Within r2SCAN, Mg2Pd4AuBi [R-3m] is found to have a distance between the nearest magnesium and palladium atoms of 2.68 angstrom, a distance between the nearest palladium and gold atoms of 2.78 angstrom and a distance between the nearest palladium and bismuth atoms of 2.82 angstrom. Within r2SCAN+rVV10, Tl2ScPaSe4 [P2/m] is found to have a net magnetization of 0.24 Bohr magnetons per atom. Within r2SCAN, La₂Ni₄GaSi [No. 164] is found to have a shear modulus of 33.1 GPa, an elastic modulus (E) of 89.6 GPa, a Poisson's ratio of 0.35, a density ρ of 7.09 g/cm3, a bulk modulus B of 100 GPa and a universal elastic anisotropy (A_U) of 1.5. Mn₂InC [No. 194] was studied in r2SCAN, where its volume scaling exponent of the magnetic moment equals 0.76 and its bulk modulus B equals 135 GPa. Sc3Cu2Al7 [R-3m] was studied in r2SCAN, where its electron occupation of the 3d subshell per scandium atom equals 1.9, its centre of gravity of the occupied Sc 3d states with respect to the Fermi energy equals -1.54 eV, its electron occupation of the 3d subshell per copper atom equals 9.7, its centre of gravity of the occupied Cu 3d states with respect to the Fermi energy equals -3.99 eV, its electron occupation of the 3p subshell per aluminum atom equals 2.5 and its centre of gravity of the occupied Al 3p states with respect to the Fermi energy equals -3.60 eV. Within r2SCAN, BaSrGaSi [No. 38] is found to have a formation energy of -0.51 eV per atom. Within HSE06, cupromolybdite (Cu₃Mo₂O₉) is found to have a calculated E_gap of 3.45 eV. Within r2SCAN, Sc8CoPt2 [C2/m] is found to have a J_s of 0.005 T and a DOS spin polarization at E_F of -26 %.